First-principles data

1. aluminum arsenide, gallium at the aluminum position, neutral charge state: r²SCAN Ga displacement from the ideal lattice site 0.00 Å
2. zinc-blende silicon carbide, gallium at the carbon position, net charge -1 e: r²SCAN Ga displacement from the ideal lattice site 0.00 Å
3. zinc oxide, gallium at the zinc position, net charge +1 e: r²SCAN Ga displacement from the ideal lattice site 0.00 Å
4. zinc-blende GeSi in F-43m, Ga on Ge's site, ordered model, charge -1: r²SCAN Ga displacement from the ideal lattice site 0.00 Å
5. silicon, substitutional gallium impurity, net charge -1 e: r²SCAN Ga displacement from the ideal lattice site 0.00 Å